Simulation summary

r2SCAN meta-GGA predicts that AlGe2N3 (Pca21) has an E_f of -0.55 eV/atom.
r2SCAN+rVV10 predicts that ordered RuSe0.5S1.5 (R-3) has an E_f of -0.65 eV/atom.
r2SCAN meta-GGA predicts that RuCu5O4 (P21/m) has an E_f of -0.62 eV/atom.
r2SCAN meta-GGA predicts that GaIr3Mn4 (I-4m2) has an E_f of -0.38 eV/atom.
r2SCAN meta-GGA gives Mo2Be4CN4 (R3m) an E_f of -0.81 eV/atom.
r2SCAN+rVV10 predicts that Au3YP2 (C2/m) has an E_f of -0.45 eV/atom.
r2SCAN meta-GGA predicts that Ti3Mn2N5 (P4/nmm) has an E_f of -1.38 eV/atom.
r2SCAN meta-GGA predicts that aluminum phosphate (F222) has an E_f of -2.60 eV/atom. Experimentally, AlPO4 (phase not stated) has a formation enthalpy of -1733.8 kJ/mol (single crystal, 298 K).
r2SCAN meta-GGA predicts that Ca2CuTeO6 (P21/c) has an E_f of -2.03 eV/atom.
r2SCAN meta-GGA predicts that PtCo2Re (I-4m2) has an E_f of 0.06 eV/atom.
r2SCAN+rVV10 gives MnCdSe2 (Pna21) an E_f of -0.82 eV/atom.
r2SCAN+rVV10 predicts that Ru2TiP3 (Pnma) (spin-paired calculation) has an E_f of -0.77 eV/atom.
r2SCAN+rVV10 gives Ni2TeS (Pmmn) an E_f of -0.28 eV/atom.
r2SCAN meta-GGA gives Sr2MgAlN3 (P212121) an E_f of -1.07 eV/atom.
r2SCAN meta-GGA gives AlNiNb6 (Pm-3) an E_f of -0.14 eV/atom.
r2SCAN+rVV10 predicts that Ge3As6S (P2/m) has an E_f of -0.09 eV/atom.